transition-state theory on r²SCAN+rVV10 gives tricarbonyl(trimethylenemethane)ruthenium adsorbed on a full inhibitor layer of 1,3-diisopropylimidazol-2-ylidene (bound by IiPr → C9H15N2* + ½ H2; 1.9 per nm²), less one molecule per cell, on bare Ru(0001) slab (surface cell area 1.57 nm²) (remark: not checked against measurements; with estimated vibrations) an activation energy of non-dissociative desorption at 250 °C (Arrhenius) of 4.00 eV, a log10 of the prefactor of molecular desorption in s⁻¹ at 250 °C of 18.2, a log10 of the rate coefficient for molecular desorption in s⁻¹ at 150 °C of -29.5, a log10 of the rate coefficient for molecular desorption in s⁻¹ at 250 °C of -20.3 and a log10 of the rate coefficient for molecular desorption in s⁻¹ at 350 °C of -14.2. transition-state theory on ωB97M-V//r²SCAN+rVV10 predicts that H2 adsorbed on amorphous HfO₂ slab with a coverage of 6.7 OH nm⁻², holding the O-Ru(PhEt)(Et-chd·H)* complex from addition of Ru(PhEt)(Et-chd) to O-H* (surface cell area 1.19 nm²) (remark: not checked against measurements; one patch of a glass that a learned potential made; the precursor's own reaction is doubtful) has an activation energy of non-dissociative desorption at 250 °C (Arrhenius) of 0.08 eV, a log10 of the rate coefficient for molecular desorption in s⁻¹ at 150 °C of 12.4, a log10 of the rate coefficient for molecular desorption in s⁻¹ at 250 °C of 12.6, a log10 of the rate coefficient for molecular desorption in s⁻¹ at 350 °C of 12.7 and a log10 of the rate coefficient for molecular desorption in s⁻¹ at 450 °C of 12.8. transition-state theory on r²SCAN+rVV10 gives tetrakis(ethylmethylamido)hafnium adsorbed on F-terminated amorphous SiO₂ (4.1 F nm⁻²) (surface cell area 1.45 nm²) (remark: not checked against measurements; one patch of a glass that a learned potential made; the slab has a lower form) an activation energy of non-dissociative desorption at 250 °C (Arrhenius) of 1.09 eV, a log10 of the prefactor of molecular desorption in s⁻¹ at 250 °C of 21.7, a log10 of the rate coefficient for molecular desorption in s⁻¹ at 150 °C of 8.7, a log10 of the rate coefficient for molecular desorption in s⁻¹ at 250 °C of 11.2 and a log10 of the rate coefficient for molecular desorption in s⁻¹ at 350 °C of 12.9. transition-state theory on r²SCAN+rVV10 gives H2 adsorbed on amorphous Si3N4 with 4.3 NH2 and 4.3 NH per nm², carrying the product of N-H* + Ru(EtCp)(NC4H4) → N-Ru(EtCp)* + pyrrole (surface cell area 1.16 nm²) (remark: not checked against measurements; one patch of a glass that a learned potential made; the precursor's own reaction is doubtful; the slab has a lower form) an activation energy of non-dissociative desorption at 250 °C (Arrhenius) of 0.00 eV, a log10 of the prefactor of molecular desorption in s⁻¹ at 250 °C of 12.9, a log10 of the rate coefficient for molecular desorption in s⁻¹ at 150 °C of 12.8, a log10 of the rate coefficient for molecular desorption in s⁻¹ at 250 °C of 12.9, a log10 of the rate coefficient for molecular desorption in s⁻¹ at 350 °C of 12.9 and a log10 of the rate coefficient for molecular desorption in s⁻¹ at 450 °C of 12.8.